With r2SCAN+U (on a learned potential's structures, which DFT didn't relax again where its forces were small, with any size correction from that potential's own relaxations), we obtain for rhombohedral molybdenum trioxide [R3c, no. 161] (ion: O, by: vacancy, directions: 3) (remark: here with no correction for the supercell's size) a migration barrier for O by vacancies in all three directions of 0.46 eV.

Calculations on cubic Sr4ZrGe3O12 [Im-3m, no. 229] (ion: O, by: vacancy, directions: 3) with r2SCAN (on a learned potential's structures, which DFT didn't relax again where its forces were small, with any size correction from that potential's own relaxations) yield a migration barrier for O by vacancies in all three directions of 0.20 eV.

With r2SCAN (on a learned potential's structures, which DFT didn't relax again where its forces were small, with any size correction from that potential's own relaxations), we obtain for orthorhombic perovskite lanthanum scandate (ion: O, by: vacancy, directions: 3) a migration barrier for O by vacancies in all three directions of 0.66 eV.

With r2SCAN (on a learned potential's structures, which DFT didn't relax again where its forces were small, with any size correction from that potential's own relaxations), we obtain for scheelite-type YVO4 [I41/a] (ion: O, by: vacancy, directions: 3) a migration barrier for O by vacancies in all three directions of 1.15 eV.

Calculations on tetragonal ZnBe3O4 [I-42m, no. 121] with r2SCAN (on a learned potential's structures, which DFT didn't relax again where its forces were small, with any size correction from that potential's own relaxations) yield a migration barrier for O by vacancies in all three directions of 1.79 eV.

Calculations on rhombohedral PbNi2SnO6 [R3, no. 146] (ion: O, by: vacancy, directions: 3) with r2SCAN+U (on a learned potential's structures, which DFT didn't relax again where its forces were small, with any size correction from that potential's own relaxations) (remark: here with no correction for the supercell's size) yield a migration barrier for O by vacancies in all three directions of 1.08 eV.

Calculations on cubic perovskite strontium germanate (ion: O, by: vacancy, directions: 3) with r2SCAN (on a learned potential's structures, which DFT didn't relax again where its forces were small, with any size correction from that potential's own relaxations) yield a migration barrier for O by vacancies in all three directions of 0.52 eV.

With r2SCAN+U (on a learned potential's structures, which DFT didn't relax again where its forces were small, with any size correction from that potential's own relaxations), we obtain for orthorhombic Ce7Cu2O16 [Fddd, no. 70] (ion: O, by: vacancy, directions: 3) (remark: here with no correction for the supercell's size) a migration barrier for O by vacancies in all three directions of 0.51 eV.